Simulation summary

r2SCAN ΔSCF predicts that an In atom (with a share of the trapped electrons; neighbours O at 2.14, 2.14, 2.31 and 2.58 Å; H at 2.31 Å; nearest metal Zn at 2.60 Å; 2.27 Å from the defect) at an O vacancy holding one H (charge -1; as H on metal; the missing O was bonded to 1 In and 2 Ga; nearest metals Ga at 1.6 Å, In at 2.3 Å, Ga at 2.6 Å, Zn at 3.5 Å and Ga at 3.5 Å) in amorphous InGaZnO4 with a low mass density of 5.53 g cm⁻³ (remark: not checked against measurements; a learned potential made the glass; metals trap two of the electrons, and in HSE06 such forms are almost never as stable as charge +1; includes a lasting rearrangement of the glass; without the cell's charged background, about 0.2 eV higher per unit of positive charge) has an In 3d core-level shift (CLS) from the mean In binding energy in the pristine film of -0.43 eV.